Relaxed structures from a DFT study of these cases:
- bis(ethylcyclopentadienyl)ruthenium adsorbed on a full inhibitor layer of benzaldehyde (bound by benzaldehyde → benzaldehyde*; 2.2 per nm²) on bare TiN(100)
- the reaction Ru(EtCp)2 → C14H17Ru* + H* (by C-H scission, on the surface's metal atoms; Ru(EtCp)2 = bis(ethylcyclopentadienyl)ruthenium) at a full inhibitor layer of benzaldehyde (bound by benzaldehyde → benzaldehyde*; 2.2 per nm²) on bare TiN(100)
- bis(ethylcyclopentadienyl)ruthenium adsorbed on a full inhibitor layer of benzaldehyde (bound by benzaldehyde → benzaldehyde*; 2.2 per nm²), less one molecule per cell, on bare TiN(100)
- the reaction Ru(EtCp)2 → C14H17Ru* + H* (by C-H scission, on the surface's metal atoms; Ru(EtCp)2 = bis(ethylcyclopentadienyl)ruthenium) at a full inhibitor layer of benzaldehyde (bound by benzaldehyde → benzaldehyde*; 2.2 per nm²), less one molecule per cell, on bare TiN(100)

They can include metastable forms and reference structures, such as a clean host or a free molecule. Learned potentials proposed many of the starting structures, and made any amorphous part.

A slab (C42H42N80O4RuTi80, net moment 1.8 μB), relaxed in r2SCAN+rVV10 with the first 80 atoms held:
249
Lattice="13.3585 0 0 0 13.3585 0 0 0 30" pbc="T T F"
N 0 0 6
N 6.679 0 6
Ti 4.676 0.668 6
Ti 11.355 0.668 6
N 2.672 1.336 6
N 9.351 1.336 6
Ti 0.668 2.004 6
Ti 7.347 2.004 6
N 5.343 2.672 6
N 12.023 2.672 6
Ti 3.34 3.34 6
Ti 10.019 3.34 6
N 1.336 4.008 6
N 8.015 4.008 6
Ti 6.011 4.676 6
Ti 12.691 4.676 6
N 4.008 5.343 6
N 10.687 5.343 6
Ti 2.004 6.011 6
Ti 8.683 6.011 6
N 0 6.679 6
N 6.679 6.679 6
Ti 4.676 7.347 6
Ti 11.355 7.347 6
N 2.672 8.015 6
N 9.351 8.015 6
Ti 0.668 8.683 6
Ti 7.347 8.683 6
N 5.343 9.351 6
N 12.023 9.351 6
Ti 3.34 10.019 6
Ti 10.019 10.019 6
N 1.336 10.687 6
N 8.015 10.687 6
Ti 6.011 11.355 6
Ti 12.691 11.355 6
N 4.008 12.023 6
N 10.687 12.023 6
Ti 2.004 12.691 6
Ti 8.683 12.691 6
Ti 0 0 8.112
Ti 6.679 0 8.112
N 4.676 0.668 8.112
N 11.355 0.668 8.112
Ti 2.672 1.336 8.112
Ti 9.351 1.336 8.112
N 0.668 2.004 8.112
N 7.347 2.004 8.112
Ti 5.343 2.672 8.112
Ti 12.023 2.672 8.112
N 3.34 3.34 8.112
N 10.019 3.34 8.112
Ti 1.336 4.008 8.112
Ti 8.015 4.008 8.112
N 6.011 4.676 8.112
N 12.691 4.676 8.112
Ti 4.008 5.343 8.112
Ti 10.687 5.343 8.112
N 2.004 6.011 8.112
N 8.683 6.011 8.112
Ti 0 6.679 8.112
Ti 6.679 6.679 8.112
N 4.676 7.347 8.112
N 11.355 7.347 8.112
Ti 2.672 8.015 8.112
Ti 9.351 8.015 8.112
N 0.668 8.683 8.112
N 7.347 8.683 8.112
Ti 5.343 9.351 8.112
Ti 12.023 9.351 8.112
N 3.34 10.019 8.112
N 10.019 10.019 8.112
Ti 1.336 10.687 8.112
Ti 8.015 10.687 8.112
N 6.011 11.355 8.112
N 12.691 11.355 8.112
Ti 4.008 12.023 8.112
Ti 10.687 12.023 8.112
N 2.004 12.691 8.112
N 8.683 12.691 8.112
Ti 4.668 0.648 10.247
Ti 11.348 0.648 10.246
N 2.679 1.338 10.24
N 9.358 1.338 10.241
Ti 0.682 2.005 10.203
Ti 7.361 2.006 10.203
N 5.34 2.665 10.242
N 12.019 2.665 10.241
Ti 3.333 3.351 10.218
Ti 10.011 3.352 10.219
Ti 5.994 4.684 10.235
Ti 12.673 4.684 10.234
Ti 2.016 5.988 10.218
Ti 8.694 5.988 10.22
N -0.001 6.677 10.247
N 6.678 6.677 10.248
Ti 4.663 7.33 10.226
Ti 11.341 7.33 10.226
N 2.667 8.018 10.245
N 9.346 8.018 10.245
Ti 0.653 8.685 10.234
Ti 7.333 8.685 10.234
N 5.345 9.347 10.249
N 12.024 9.348 10.249
Ti 3.372 10.04 10.226
Ti 10.051 10.041 10.226
N 1.339 10.687 10.241
N 8.018 10.687 10.241
Ti 5.998 11.365 10.232
Ti 12.677 11.366 10.232
Ti 2.019 12.691 10.232
Ti 8.698 12.691 10.231
N 0.006 0.001 10.255
N 6.685 0.001 10.255
N 1.326 4.009 10.251
N 8.006 4.01 10.254
N 4.005 5.34 10.278
N 10.684 5.34 10.277
N 4.011 12.024 10.272
N 10.69 12.025 10.271
Ti 5.358 2.668 12.247
Ti 12.036 2.668 12.245
N 3.345 3.314 12.246
N 10.024 3.316 12.248
Ti 6.652 6.687 12.241
Ti 13.332 6.687 12.24
Ti 2.674 8.011 12.233
Ti 9.354 8.011 12.234
Ti 1.35 10.682 12.227
Ti 8.029 10.682 12.227
Ti 0.011 0.022 12.307
Ti 6.689 0.022 12.304
Ti 2.665 1.337 12.297
Ti 9.343 1.338 12.297
N 0.665 2.001 12.252
N 7.345 2.002 12.25
Ti 1.311 3.986 12.344
N 1.984 6.049 12.28
N 8.664 6.051 12.28
Ti 5.352 9.346 12.292
Ti 12.032 9.347 12.291
N 3.338 10.004 12.316
N 10.018 10.005 12.315
N 6.04 11.358 12.348
N 12.719 11.358 12.348
N 2.008 12.678 12.323
N 8.686 12.679 12.323
N 4.68 0.677 12.386
N 11.359 0.678 12.385
Ti 7.991 3.986 12.353
N 5.995 4.682 12.388
N 12.676 4.681 12.388
N 4.656 7.333 12.363
N 11.337 7.335 12.362
N 0.679 8.683 12.373
N 7.358 8.683 12.375
Ti 3.987 5.311 12.524
Ti 10.671 5.312 12.522
Ti 4.03 12.037 12.455
Ti 10.709 12.04 12.453
O 3.476 4.934 14.368
O 10.17 4.95 14.371
O 3.931 11.844 14.416
O 10.606 11.859 14.415
C 2.187 4.604 14.577
C 8.882 4.63 14.588
H 5.925 10.309 14.643
H 12.61 10.345 14.664
C 2.437 2.096 14.773
C 9.126 2.125 14.786
H 3.514 2.173 14.839
H 10.203 2.207 14.845
C 1.664 3.322 14.797
C 8.354 3.349 14.805
H 1.519 5.442 14.8
H 8.219 5.471 14.818
H 9.15 0.008 14.932
C 0.423 0.72 14.938
C 7.11 0.752 14.93
C 1.827 0.857 14.873
C 8.516 0.885 14.881
H 2.461 13.339 14.921
C 6.938 3.184 15.046
H 7.024 8.114 15.015
H 0.365 8.155 15.028
C 5.349 9.452 14.982
C 12.036 9.478 14.979
C 6.359 1.939 15.115
C 13.032 1.908 15.134
C 0.249 3.155 15.059
C 3.358 10.898 15.11
C 10.031 10.904 15.093
H 6.655 13.145 15.137
H 13 4.038 15.231
H 6.327 4.068 15.205
C 12.666 8.262 15.25
H 13.33 13.114 15.154
C 5.973 8.234 15.261
C 10.672 9.67 15.336
H 11.985 1.824 15.399
H 5.312 1.863 15.383
C 3.993 9.662 15.362
H 2.35 11.078 15.505
H 9.018 11.073 15.479
C 11.962 7.203 15.808
C 5.274 7.194 15.859
C 9.976 8.579 15.915
H 12.452 6.258 16.005
C 3.304 8.59 15.983
H 5.756 6.248 16.072
C 10.608 7.374 16.133
C 3.931 7.384 16.215
H 8.941 8.716 16.21
H 2.276 8.742 16.299
H 4.426 0.049 16.504
H 3.984 3.805 16.516
H 10.059 6.547 16.567
H 3.394 6.573 16.692
H 1.416 5.319 17.204
H 1.801 0.355 17.55
H 1.47 2.84 17.53
C 4.613 0.123 17.566
C 4.158 3.764 17.582
H 6.831 0.414 17.683
H 6.378 4.043 17.742
H 13.298 4.761 17.999
H 2.062 12.042 17.997
C 1.02 4.866 18.116
C 5.886 0.297 18.189
C 5.424 3.913 18.23
C 1.674 3.507 18.372
C 2.165 13.074 18.36
C 3.149 3.61 18.589
C 3.617 13.354 18.587
Ru 4.585 1.963 18.749
H 1.207 5.556 18.942
H 1.219 3.048 19.253
H 0.242 13.133 19.355
C 5.686 0.284 19.601
C 5.207 3.857 19.639
C 1.298 13.258 19.597
C 4.292 0.099 19.846
C 3.809 3.672 19.859
H 1.436 0.896 20.021
H 6.455 0.381 20.352
H 5.964 3.949 20.402
H 1.551 12.529 20.37
H 3.825 0.039 20.816
H 3.32 3.6 20.819

A slab (C42H42N80O4RuTi80, net moment 1.8 μB), relaxed in r2SCAN+rVV10 with the first 80 atoms held:
249
Lattice="13.3585 0 0 0 13.3585 0 0 0 30" pbc="T T F"
N 0 0 6
N 6.679 0 6
Ti 4.676 0.668 6
Ti 11.355 0.668 6
N 2.672 1.336 6
N 9.351 1.336 6
Ti 0.668 2.004 6
Ti 7.347 2.004 6
N 5.343 2.672 6
N 12.023 2.672 6
Ti 3.34 3.34 6
Ti 10.019 3.34 6
N 1.336 4.008 6
N 8.015 4.008 6
Ti 6.011 4.676 6
Ti 12.691 4.676 6
N 4.008 5.343 6
N 10.687 5.343 6
Ti 2.004 6.011 6
Ti 8.683 6.011 6
N 0 6.679 6
N 6.679 6.679 6
Ti 4.676 7.347 6
Ti 11.355 7.347 6
N 2.672 8.015 6
N 9.351 8.015 6
Ti 0.668 8.683 6
Ti 7.347 8.683 6
N 5.343 9.351 6
N 12.023 9.351 6
Ti 3.34 10.019 6
Ti 10.019 10.019 6
N 1.336 10.687 6
N 8.015 10.687 6
Ti 6.011 11.355 6
Ti 12.691 11.355 6
N 4.008 12.023 6
N 10.687 12.023 6
Ti 2.004 12.691 6
Ti 8.683 12.691 6
Ti 0 0 8.112
Ti 6.679 0 8.112
N 4.676 0.668 8.112
N 11.355 0.668 8.112
Ti 2.672 1.336 8.112
Ti 9.351 1.336 8.112
N 0.668 2.004 8.112
N 7.347 2.004 8.112
Ti 5.343 2.672 8.112
Ti 12.023 2.672 8.112
N 3.34 3.34 8.112
N 10.019 3.34 8.112
Ti 1.336 4.008 8.112
Ti 8.015 4.008 8.112
N 6.011 4.676 8.112
N 12.691 4.676 8.112
Ti 4.008 5.343 8.112
Ti 10.687 5.343 8.112
N 2.004 6.011 8.112
N 8.683 6.011 8.112
Ti 0 6.679 8.112
Ti 6.679 6.679 8.112
N 4.676 7.347 8.112
N 11.355 7.347 8.112
Ti 2.672 8.015 8.112
Ti 9.351 8.015 8.112
N 0.668 8.683 8.112
N 7.347 8.683 8.112
Ti 5.343 9.351 8.112
Ti 12.023 9.351 8.112
N 3.34 10.019 8.112
N 10.019 10.019 8.112
Ti 1.336 10.687 8.112
Ti 8.015 10.687 8.112
N 6.011 11.355 8.112
N 12.691 11.355 8.112
Ti 4.008 12.023 8.112
Ti 10.687 12.023 8.112
N 2.004 12.691 8.112
N 8.683 12.691 8.112
Ti 4.67 0.648 10.247
Ti 11.349 0.648 10.246
N 2.678 1.338 10.239
N 9.358 1.338 10.241
Ti 0.68 2.004 10.203
Ti 7.359 2.006 10.203
N 5.34 2.665 10.242
N 12.019 2.666 10.242
Ti 3.334 3.35 10.217
Ti 10.012 3.351 10.218
N 1.326 4.009 10.248
Ti 5.993 4.683 10.236
Ti 12.671 4.684 10.235
Ti 2.016 5.989 10.219
Ti 8.695 5.989 10.219
N -0.001 6.676 10.248
N 6.678 6.676 10.248
Ti 4.662 7.329 10.227
Ti 11.341 7.33 10.227
N 2.667 8.017 10.245
N 9.346 8.018 10.245
Ti 0.653 8.684 10.234
Ti 7.332 8.684 10.234
N 5.345 9.347 10.249
N 12.024 9.348 10.249
Ti 3.372 10.039 10.226
Ti 10.051 10.04 10.226
N 1.339 10.686 10.242
N 8.018 10.687 10.242
Ti 5.998 11.366 10.232
Ti 12.678 11.366 10.232
Ti 2.017 12.692 10.232
Ti 8.697 12.692 10.232
N 0.006 0 10.255
N 6.685 0.001 10.256
N 8.006 4.01 10.252
N 4.004 5.339 10.277
N 10.683 5.34 10.276
N 4.011 12.024 10.271
N 10.69 12.025 10.271
N 0.665 2.001 12.247
N 7.345 2.003 12.247
Ti 5.358 2.67 12.249
Ti 12.038 2.67 12.248
N 3.345 3.315 12.245
N 10.024 3.317 12.249
Ti 6.649 6.685 12.242
Ti 13.329 6.685 12.241
Ti 2.675 8.008 12.234
Ti 9.354 8.009 12.234
Ti 1.351 10.682 12.227
Ti 8.03 10.683 12.227
Ti 0.01 0.023 12.313
Ti 6.689 0.023 12.31
Ti 2.666 1.336 12.297
Ti 9.344 1.337 12.297
Ti 1.314 3.989 12.335
Ti 7.993 3.989 12.346
N 1.985 6.045 12.284
N 8.664 6.048 12.282
Ti 5.352 9.347 12.292
Ti 12.032 9.348 12.292
N 3.338 10.003 12.314
N 10.017 10.005 12.316
N 6.04 11.357 12.35
N 12.719 11.358 12.349
N 2.008 12.677 12.321
N 8.687 12.678 12.322
N 4.679 0.677 12.387
N 11.359 0.678 12.385
N 5.995 4.682 12.389
N 12.675 4.682 12.389
N 4.656 7.333 12.363
N 11.336 7.334 12.363
N 0.679 8.683 12.373
N 7.357 8.683 12.375
Ti 3.983 5.306 12.53
Ti 10.666 5.308 12.53
Ti 4.03 12.036 12.453
Ti 10.709 12.039 12.454
O 3.47 4.92 14.373
O 10.157 4.944 14.373
O 3.927 11.845 14.414
O 10.608 11.861 14.417
C 2.182 4.591 14.586
C 8.869 4.621 14.591
H 5.916 10.312 14.655
H 12.608 10.341 14.662
C 2.424 2.082 14.766
C 9.113 2.117 14.781
H 3.502 2.154 14.84
H 10.19 2.2 14.846
C 1.654 3.31 14.792
C 8.341 3.341 14.804
H 1.516 5.431 14.812
H 8.207 5.463 14.824
H 9.139 0 14.924
C 0.406 0.707 14.917
C 7.098 0.741 14.914
C 1.811 0.844 14.862
C 8.504 0.877 14.871
H 2.445 13.325 14.914
H 0.355 8.146 15.021
H 7.013 8.115 15.026
C 5.337 9.452 14.983
C 12.032 9.476 14.978
C 6.346 1.928 15.112
C 13.018 1.898 15.119
C 0.237 3.143 15.053
C 6.925 3.173 15.051
C 3.344 10.895 15.095
C 10.031 10.907 15.094
H 6.645 13.133 15.127
H 13.313 13.102 15.141
H 12.99 4.026 15.233
H 6.315 4.055 15.221
C 12.657 8.256 15.246
C 5.959 8.233 15.26
C 3.977 9.659 15.347
C 10.668 9.671 15.335
H 5.302 1.849 15.39
H 11.971 1.814 15.386
H 2.33 11.072 15.475
H 9.017 11.078 15.479
C 5.253 7.188 15.839
C 11.95 7.199 15.802
C 3.279 8.581 15.948
C 9.969 8.582 15.913
H 12.436 6.251 15.999
H 5.733 6.24 16.051
C 10.596 7.374 16.129
C 3.904 7.374 16.18
H 8.934 8.722 16.209
H 2.248 8.73 16.253
H 3.961 3.732 16.541
H 4.441 13.334 16.46
H 10.045 6.549 16.562
H 3.361 6.558 16.642
H 1.398 5.221 17.249
C 4.623 0.035 17.524
H 1.811 0.218 17.497
H 1.447 2.731 17.513
C 4.128 3.67 17.607
H 6.838 0.356 17.655
H 6.344 3.967 17.788
H 2.09 11.905 17.935
H 13.265 4.638 18
C 0.985 4.743 18.14
C 5.892 0.216 18.155
C 5.388 3.818 18.267
C 2.179 12.936 18.304
C 1.641 3.38 18.372
C 3.626 13.234 18.539
C 3.113 3.484 18.603
Ru 4.567 1.851 18.742
H 1.155 5.41 18.988
H 1.179 2.899 19.238
H 0.25 12.971 19.29
C 1.304 13.103 19.538
C 5.688 0.172 19.567
C 5.161 3.732 19.674
C 4.295 13.322 19.803
C 3.763 3.527 19.879
H 1.431 0.739 19.97
H 6.451 0.268 20.322
H 1.559 12.371 20.306
H 5.912 3.815 20.444
H 3.269 3.432 20.834
H 3.828 13.235 20.771

A slab (C42H42N80O4RuTi80, net moment 1.4 μB), relaxed in r2SCAN+rVV10 with the first 80 atoms held:
249
Lattice="13.3585 0 0 0 13.3585 0 0 0 30" pbc="T T F"
N 0 0 6
N 6.679 0 6
Ti 4.676 0.668 6
Ti 11.355 0.668 6
N 2.672 1.336 6
N 9.351 1.336 6
Ti 0.668 2.004 6
Ti 7.347 2.004 6
N 5.343 2.672 6
N 12.023 2.672 6
Ti 3.34 3.34 6
Ti 10.019 3.34 6
N 1.336 4.008 6
N 8.015 4.008 6
Ti 6.011 4.676 6
Ti 12.691 4.676 6
N 4.008 5.343 6
N 10.687 5.343 6
Ti 2.004 6.011 6
Ti 8.683 6.011 6
N 0 6.679 6
N 6.679 6.679 6
Ti 4.676 7.347 6
Ti 11.355 7.347 6
N 2.672 8.015 6
N 9.351 8.015 6
Ti 0.668 8.683 6
Ti 7.347 8.683 6
N 5.343 9.351 6
N 12.023 9.351 6
Ti 3.34 10.019 6
Ti 10.019 10.019 6
N 1.336 10.687 6
N 8.015 10.687 6
Ti 6.011 11.355 6
Ti 12.691 11.355 6
N 4.008 12.023 6
N 10.687 12.023 6
Ti 2.004 12.691 6
Ti 8.683 12.691 6
Ti 0 0 8.112
Ti 6.679 0 8.112
N 4.676 0.668 8.112
N 11.355 0.668 8.112
Ti 2.672 1.336 8.112
Ti 9.351 1.336 8.112
N 0.668 2.004 8.112
N 7.347 2.004 8.112
Ti 5.343 2.672 8.112
Ti 12.023 2.672 8.112
N 3.34 3.34 8.112
N 10.019 3.34 8.112
Ti 1.336 4.008 8.112
Ti 8.015 4.008 8.112
N 6.011 4.676 8.112
N 12.691 4.676 8.112
Ti 4.008 5.343 8.112
Ti 10.687 5.343 8.112
N 2.004 6.011 8.112
N 8.683 6.011 8.112
Ti 0 6.679 8.112
Ti 6.679 6.679 8.112
N 4.676 7.347 8.112
N 11.355 7.347 8.112
Ti 2.672 8.015 8.112
Ti 9.351 8.015 8.112
N 0.668 8.683 8.112
N 7.347 8.683 8.112
Ti 5.343 9.351 8.112
Ti 12.023 9.351 8.112
N 3.34 10.019 8.112
N 10.019 10.019 8.112
Ti 1.336 10.687 8.112
Ti 8.015 10.687 8.112
N 6.011 11.355 8.112
N 12.691 11.355 8.112
Ti 4.008 12.023 8.112
Ti 10.687 12.023 8.112
N 2.004 12.691 8.112
N 8.683 12.691 8.112
Ti 4.66 0.647 10.24
Ti 11.346 0.646 10.244
N 2.674 1.332 10.24
N 9.361 1.339 10.245
Ti 0.683 2 10.2
Ti 7.366 2.005 10.203
N 5.343 2.665 10.237
N 12.018 2.661 10.24
Ti 3.335 3.359 10.202
Ti 10.011 3.356 10.225
N 1.326 4.007 10.241
Ti 6.003 4.682 10.223
Ti 12.671 4.674 10.221
Ti 2.015 5.992 10.208
Ti 8.695 5.983 10.207
N 6.678 6.676 10.242
N 13.355 6.68 10.236
Ti 4.653 7.326 10.232
Ti 11.337 7.324 10.214
N 2.667 8.015 10.247
N 9.349 8.018 10.234
Ti 0.679 8.713 10.221
Ti 7.341 8.683 10.234
N 5.335 9.349 10.248
N 12.021 9.347 10.24
Ti 3.332 10.043 10.228
Ti 10.037 10.053 10.206
N 8.014 10.691 10.234
Ti 5.995 11.37 10.234
Ti 12.702 11.368 10.234
Ti 8.705 12.689 10.234
N 0.006 0.003 10.259
N 6.687 0.004 10.252
N 8.008 4.007 10.256
N 4.008 5.338 10.274
N 10.685 5.341 10.269
N 1.334 10.685 10.265
N 4.007 12.019 10.28
N 10.697 12.026 10.279
Ti 2.009 12.655 10.253
N 0.663 2.01 12.246
Ti 5.359 2.658 12.233
Ti 12.042 2.683 12.242
N 3.345 3.315 12.234
Ti 6.663 6.674 12.226
Ti 13.316 6.672 12.213
Ti 2.64 7.924 12.237
Ti 9.344 8.011 12.218
Ti 5.43 9.33 12.232
Ti 12.011 9.336 12.234
Ti 8.033 10.7 12.224
Ti 0.012 0.042 12.316
Ti 6.708 0.027 12.28
Ti 9.349 1.337 12.3
Ti 2.66 1.364 12.289
N 7.353 2.008 12.259
N 10.03 3.331 12.26
Ti 1.318 3.997 12.327
N 1.976 6.037 12.279
N 8.666 6.054 12.256
N 0.657 8.651 12.299
N 10.019 10.005 12.306
N 8.682 12.682 12.337
N 4.689 0.705 12.375
N 11.359 0.683 12.369
Ti 7.992 3.988 12.367
N 6.003 4.68 12.385
N 12.673 4.682 12.377
N 4.668 7.333 12.391
N 11.343 7.346 12.378
N 7.356 8.675 12.407
N 6.04 11.351 12.358
N 12.699 11.355 12.35
Ti 4.043 12.116 12.439
N 2.006 12.676 12.353
Ti 4.012 5.288 12.501
Ti 10.669 5.33 12.506
N 3.378 9.987 12.498
Ti 1.228 10.691 12.47
Ti 10.707 12.011 12.509
H 3.168 9.988 13.517
O 3.501 4.935 14.349
O 10.159 5.108 14.368
H 9.111 9.881 14.382
O 10.734 11.877 14.418
O 4.161 12.11 14.424
C 2.209 4.627 14.553
C 8.881 4.778 14.599
H 12.949 8.533 14.588
C 1.044 10.277 14.618
H 1.545 5.475 14.731
H 2.429 0.015 14.808
C 1.811 0.901 14.817
C 2.439 2.13 14.757
H 3.52 2.195 14.816
C 9.24 2.317 14.802
H 10.307 2.48 14.819
C 1.674 3.358 14.791
C 8.394 3.484 14.828
H 8.209 5.608 14.837
H 9.374 0.195 14.946
C 0.408 0.77 14.894
C 8.709 1.047 14.9
H 5.796 10.985 14.926
C 7.318 0.842 14.993
H 3.838 7.167 15.031
C 13.032 1.96 15.13
C 0.261 3.202 15.071
C 6.995 3.25 15.088
C 0.062 9.343 15.138
H 13.326 13.154 15.085
C 6.493 1.968 15.178
H 6.937 13.203 15.171
H 6.339 4.1 15.25
H 13.025 4.09 15.268
C 5.037 11.699 15.272
H 5.449 1.818 15.431
H 11.988 1.88 15.412
H 7.637 8.164 15.394
C 9.03 9.787 15.459
C 10.654 11.646 15.684
C 1.383 11.078 15.766
H 2.138 11.845 15.79
C 3.494 7.571 15.971
C 8.236 8.809 16.032
Ru 1.881 9.046 16.319
H 4.817 9.353 16.303
C 9.814 10.653 16.256
H 11.269 12.262 16.348
C 13.145 9.61 16.512
H 3.452 0.162 16.574
H 1.926 6.097 16.612
C 5.149 12.178 16.608
C 4.024 8.709 16.653
C 2.494 6.99 16.81
C 0.608 10.71 16.914
H 6.919 10.997 16.98
H 12.442 9.075 17.134
C 4.276 13.14 17.162
C 8.203 8.648 17.417
C 6.23 11.724 17.396
C 9.751 10.49 17.659
H 7.588 7.876 17.863
C 3.364 8.837 17.916
C 2.415 7.769 17.998
H 0.019 12.343 18.119
C 8.967 9.501 18.222
C 0.608 11.421 18.229
H 10.329 11.156 18.292
C 4.477 0.251 18.447
H 1.628 11.75 18.454
H 3.937 10.777 18.584
C 6.426 12.208 18.674
H 1.754 7.582 18.833
H 3.796 0.989 18.857
C 3.702 9.799 19.008
H 5.775 9.199 19.211
H 12.358 10.344 19.213
C 5.549 13.151 19.214
H 8.938 9.387 19.3
H 7.266 11.847 19.256
C 0.046 10.602 19.383
H 0.596 9.667 19.499
H 2.832 9.932 19.657
C 4.888 9.302 19.838
H 5.703 0.171 20.216
H 4.672 8.329 20.285
H 0.105 11.155 20.322
H 5.122 10.006 20.639
